{"formula": "alpha-cristobalite SiO2 (101) surface, single silanol coverage 4.9 /nm²", "case": "reaction O-H* + SiMe3(OMe) → O-SiMe3* + MeOH (first ligand exchange), 1.63 nm² simulation cell", "xc": "ωB97M-V//r2SCAN+rVV10 with a CCSD(T) cluster correction", "remark": "r2SCAN+rVV10 missed its lab check on barriers", "activation barrier relative to the adsorbed state [eV]": 1.33, "transition-state energy relative to the separated reactants [eV]": 0.49, "energy barrier of the reverse surface reaction, from adsorbed products [eV]": 1.77}
{"formula": "pristine (100) surface of TiN", "case": "reaction Ru(dmbd)(CO)3 → Ru(CO)3* + dmbd* (Ru(dmbd)(CO)3 = tricarbonyl(2,3-dimethylbutadiene)ruthenium) at a full inhibitor layer of ethanol (bound by EtOH → C2H5O* + ½ H2; 6.7 per nm²), less one molecule per cell,, 1.78 nm² periodic slab model", "xc": "r2SCAN+rVV10", "remark": "not checked against measurements; a structure isn't fully relaxed; from a constrained structure, not a true saddle; its electronic state is in doubt", "activation energy from the adsorbed state [eV]": 2.42}
{"formula": "Ge(111), with one H on each top Ge atom", "case": "etch step (*Ge)3GeH + HBr(g) → (*Ge)2GeHBr + *GeH (HBr breaking the Ge-Ge back bond), 1.25 nm² cell", "xc": "HSE06-D3(BJ)//r2SCAN+rVV10 with a ωB97M-V cluster correction", "remark": "r2SCAN+rVV10 missed its lab check on barriers", "activation barrier relative to the adsorbed reactants [eV]": 1.78, "transition-state energy relative to the separated reactants [eV]": 1.63, "reverse barrier [eV]": 1.47, "overall barrier height (largest energy of any state relative to any preceding state) [eV]": 1.78}
{"formula": "clean Mo(110)", "case": "reaction Cu(acac)2 → Cu(acac)* + acac* (dissociative adsorption), 1.12 nm² simulation cell", "xc": "r2SCAN+rVV10", "remark": "this method missed its lab check on barriers; a higher saddle may lie on the way; a lower path may exist; crowded by its periodic images; the saddle covers only a later part of the step; the saddle may be that of another motion", "Ea from the start of the path [eV]": 0.02, "transition-state energy relative to the separated reactants [eV]": -5.49, "reverse barrier [eV]": 0.60}
{"formula": "clean W(110)", "case": "reaction imidazole → C3H3N2* + H* (by C-H scission), 1.13 nm² periodic slab model", "xc": "r2SCAN+rVV10", "remark": "this method missed its lab check on barriers; a lower path may exist", "activation energy from the adsorbed state [eV]": 1.02, "transition-state energy relative to the separated reactants [eV]": -1.83}
{"formula": "a-Si3N4 with 4.3 NH2/nm² and 4.3 NH/nm²", "case": "reaction N-H* + Hf(OtBu)4 → N-Hf(OtBu)3* + tBuOH (Hf(OtBu)4 = tetrakis(tert-butoxo)hafnium) at a full inhibitor layer of acetylacetone (enol) (bound by Hacac + NH2* → C5H7O2* + NH3; 3.4 per nm²), less one molecule per cell,, 1.16 nm² periodic slab model", "xc": "r2SCAN+rVV10", "remark": "not checked against measurements; a higher saddle may lie on the way; crowded by its periodic images; its edge-sharing tetrahedra may be unusually reactive; one patch of a glass that a learned potential made; the slab has a lower form", "activation energy from the adsorbed state [eV]": 4.02}
{"formula": "clean Ru(0001)", "case": "reaction OMe* → O* + CH3* (ligand's decomposition on a metal; following MeOH → OMe* + H), 1.01 nm² simulation cell", "xc": "r2SCAN+rVV10", "Ea [eV]": 1.35, "reverse barrier [eV]": 2.36}
{"formula": "Si(111):H (1 H per top Si)", "case": "etch step (*Si)GeCl3 → *SiCl + GeCl2(g) (GeCl2 leaving), lateral cell size: 1.15 nm²", "xc": "rev-vdW-DF2//r2SCAN+rVV10", "remark": "r2SCAN+rVV10 missed its lab check on barriers", "Ea [eV]": 0.98, "backward activation energy Ea,b (adsorbed products as reference) [eV]": 0.77}